Simulation summary

Formula & Space group & Case & Theory & Remark & Result \\
\hline
Co2 Ir1 Pd1 Si4 & #6 & 2/2 superlattice & PBE & - & DOS within ~0.4 eV of E$_F$ 0.382 states/eV per atom \\
Mo1 S4 V1 & #187 & - & r²SCAN & - & DOS within ~0.4 eV of E$_F$ 0.149 states/eV per atom; spin polarization ratio near the Fermi energy -35.15 %; highest spin moment of any atom 0.955 Bohr magnetons \\
Ca1 Fe2 O4 Sr1 & #123 & 1/1 superlattice & r²SCAN & - & DOS within ~0.4 eV of E$_F$ 0.310 states/eV per atom; spin polarization ratio near the Fermi energy -63.76 %; highest spin moment of any atom 3.275 Bohr magnetons \\
C1 Nb1 Ta1 Te1 & #44 & - & PBEsol & doubtful: the average over energy may be far from the value at the Fermi level itself, and can even change the other way & DOS within ~0.4 eV of E$_F$ 0.399 states/eV per atom \\